Computed values

We ran r2SCAN0 on hcp Tm in P63/mmc (remark: 4f moments left out) and found that its μ_spin(Tm) is 0.40 Bohr magnetons. Experiment gives it an ordered moment of 7 μB (hexagonal, for Tm, neutron diffraction).